Calculated properties

When one HF molecule in amorphous SiBCN with 8% H (modelled as Si28B24N54C8H10) (at one cell's bottleneck, centred 2.05 Å from the nearest atom of the undisturbed glass, closest contact H to N 2.08 Å) is calculated with transition-state theory on r²SCAN+rVV10 (remark: not checked against measurements; the glass is a bond-switching model; for the intact gas, which may also react with the glass; the gas reacts beyond the saddle; uncertain by an order of magnitude or more; a real film may be far more permeable), the log₁₀[P/(mol m⁻¹ s⁻¹ Pa⁻¹)] (that cell, dilute gas, 200 °C) is -14.0 and the log₁₀[P/(mol m⁻¹ s⁻¹ Pa⁻¹)] (that cell, dilute gas, 400 °C) is -14.1.
We ran transition-state theory on r²SCAN on r²SCAN+rVV10 geometries on one Cl2 molecule in a-SiO$_2$ (remark: not checked against measurements; a learned potential made the glass; uncertain by an order of magnitude or more; a real film may be far more permeable) and found that its median log10 gas permeability over 5 cells (mol·m⁻¹·s⁻¹·Pa⁻¹, dilute limit, 200 °C) is -34.9, its median log10 gas permeability over 5 cells (mol·m⁻¹·s⁻¹·Pa⁻¹, dilute limit, 400 °C) is -29.4 and its median log10 gas permeability over 5 cells (mol·m⁻¹·s⁻¹·Pa⁻¹, dilute limit, 900 °C) is -23.6.
We ran transition-state theory on r²SCAN+rVV10 on one CH4 molecule in organosilicate glass (SiCOH) with 25% of its bridges as Si-CH$_2$-Si (Si$_{32}$C$_{16}$O$_{48}$H$_{32}$ model) (at the bottleneck of one cell, ring of 8 Si, 2 C and 6 O atoms, centered 1.49 Å from the nearest atom of the unperturbed glass, shortest contact H–H 2.07 Å) (remark: not checked against measurements; the glass is a bond-switching model; uncertain by an order of magnitude or more; a real film may be far more permeable) and found that its log₁₀[P/(mol m⁻¹ s⁻¹ Pa⁻¹)] (that cell, dilute gas, 25 °C) is -30.1, its log₁₀[P/(mol m⁻¹ s⁻¹ Pa⁻¹)] (that cell, dilute gas, 200 °C) is -24.4 and its log₁₀[P/(mol m⁻¹ s⁻¹ Pa⁻¹)] (that cell, dilute gas, 400 °C) is -21.4.
When one Ar atom in SiOCN glass (H atomic fraction 11%, model stoichiometry Si$_{40}$O$_{40}$N$_{18}$C$_{10}$H$_{14}$) (bottleneck in one cell, ring of 9 Si + 2 C + 4 N + 3 O, center 1.92 Å from the closest atom of the pristine glass, closest contact d(Ar–H) = 2.41 Å) is calculated with transition-state theory on r²SCAN+rVV10 (remark: not checked against measurements; the glass is a bond-switching model; uncertain by an order of magnitude or more; a real film may be far more permeable), the log₁₀[P/(mol m⁻¹ s⁻¹ Pa⁻¹)] (that cell, dilute gas, 200 °C) is -27.2 and the log₁₀[P/(mol m⁻¹ s⁻¹ Pa⁻¹)] (that cell, dilute gas, 400 °C) is -23.3.
When one CO2 molecule in organosilicate glass (SiCOH) with one methyl group to each Si (modelled as Si22C22O33H66) (at one cell's bottleneck, centred 1.13 Å from the nearest atom of the undisturbed glass, closest contact O to H 2.30 Å) is calculated with transition-state theory on r²SCAN+rVV10 (remark: not checked against measurements; the glass is a bond-switching model; uncertain by an order of magnitude or more; a real film may be far more permeable), the log₁₀[P/(mol m⁻¹ s⁻¹ Pa⁻¹)] (that cell, dilute gas, 25 °C) is -22.5, the log₁₀[P/(mol m⁻¹ s⁻¹ Pa⁻¹)] (that cell, dilute gas, 200 °C) is -19.9 and the log₁₀[P/(mol m⁻¹ s⁻¹ Pa⁻¹)] (that cell, dilute gas, 400 °C) is -18.5.
We ran transition-state theory on r²SCAN+rVV10 on one N2 molecule in a-HfSiO$_4$ (diffusion bottleneck of a single cell, in an Hf1Si5O6 ring, centered 1.87 Å from the closest atom of the guest-free glass, closest contact d(N–O) = 2.42 Å) (remark: not checked against measurements; a learned potential made the glass; uncertain by an order of magnitude or more; a real film may be far more permeable) and found that its log₁₀[P/(mol m⁻¹ s⁻¹ Pa⁻¹)] (that cell, dilute gas, 25 °C) is -46.1, its log₁₀[P/(mol m⁻¹ s⁻¹ Pa⁻¹)] (that cell, dilute gas, 200 °C) is -34.7, its log₁₀[P/(mol m⁻¹ s⁻¹ Pa⁻¹)] (that cell, dilute gas, 400 °C) is -28.9 and its log₁₀[P/(mol m⁻¹ s⁻¹ Pa⁻¹)] (that cell, dilute gas, 900 °C) is -22.9.
We ran transition-state theory on r²SCAN+rVV10 on one HF molecule in non-crystalline SiCN hydrogenated to 21 at.% H (cell formula Si$_{46}$N$_{32}$C$_{26}$H$_{28}$) (at the bottleneck of one cell, ring of 9 Si, 4 C and 5 N atoms, centered 1.35 Å from the nearest atom of the unperturbed glass, shortest contact H–H 1.80 Å) (remark: not checked against measurements; the glass is a bond-switching model; for the intact gas, which may also react with the glass; uncertain by an order of magnitude or more; a real film may be far more permeable) and found that its log₁₀[P/(mol m⁻¹ s⁻¹ Pa⁻¹)] (that cell, dilute gas, 200 °C) is -25.1 and its log₁₀[P/(mol m⁻¹ s⁻¹ Pa⁻¹)] (that cell, dilute gas, 400 °C) is -22.2.
When one N2 molecule in hydrogenated amorphous silicon (a-Si:H) containing 10% hydrogen (H$_{12}$Si$_{108}$ supercell) is calculated with transition-state theory on PBE0-D3(BJ) on r²SCAN+rVV10 geometries (remark: not checked against measurements; a learned potential made the glass; for the intact gas, which may also react with the glass; may be too low, as a cell with no path isn't counted; uncertain by an order of magnitude or more; a real film may be far more permeable; in some cells the gas is partly an ion, which semilocal DFT favours), the median log10 gas permeability over 3 cells (mol·m⁻¹·s⁻¹·Pa⁻¹, dilute limit, 25 °C) is -57.4, the median log10 gas permeability over 3 cells (mol·m⁻¹·s⁻¹·Pa⁻¹, dilute limit, 200 °C) is -41.9 and the median log10 gas permeability over 3 cells (mol·m⁻¹·s⁻¹·Pa⁻¹, dilute limit, 400 °C) is -34.0.